First-principles data

[DD-PBE0 on HSE06 geometries] wurtzite GaN, Li at the Ga position neighboring Mg at the Ga position, charge -1, spin 1, about Cs symmetry, nucleus: Ga with 4 N at 1.92 to 1.96 Å, 5.13 Å from the atom with the most spin (remark: the isotropic part lacks core polarization): isotropic ⁶⁹Ga hyperfine coupling a = -45.8 MHz, axial ⁶⁹Ga hyperfine coupling b (A∥ = a + 2b) = 1.22 MHz